| Formula | System | Method | Remark | E_ads of the molecule (negative = bound) [eV] |
|---|---|---|---|---|
| bare Ru(0001) | H2O adsorbed on a full inhibitor layer of 2,2,6,6-tetramethyl-3,5-heptanedione (enol) (bound by Hthd → C11H19O2* + ½ H2; 1.9 per nm²), 1.57 nm² cell | rev-vdW-DF2//r2SCAN+rVV10 | r2SCAN+rVV10 missed its lab check on layers' densities and losses; the reference surface relaxed to a lower form | -1.19 |
| OH-terminated amorphous HfO₂ (6.7 OH nm⁻²) | ZrCl4 adsorbed on a full inhibitor layer of (dimethylamino)trimethylsilane (bound by SiMe3(NMe2) + H* → SiC3H9* + C2H7N; 2.5 per nm²), 1.19 nm² supercell | rev-vdW-DF2//r2SCAN+rVV10 | not checked against measurements; one patch of a glass that a learned potential made | -0.78 |
| clean Cu(111) surface | triethylaluminium adsorbed on a full inhibitor layer of aniline (bound by aniline → C6H6N* + ½ H2; 5.4 per nm²), less one molecule per cell,, 1.48 nm² supercell | r2SCAN+rVV10 | not checked against measurements | -0.72 |
| clean Mo(110) surface | tris(tert-butoxy)(hydroxy)silane adsorbed on a full inhibitor layer of aniline (bound by aniline → C6H6N* + ½ H2; 2.6 per nm²), less one molecule per cell,, 1.54 nm² supercell | rev-vdW-DF2//r2SCAN+rVV10 | not checked against measurements | -1.23 |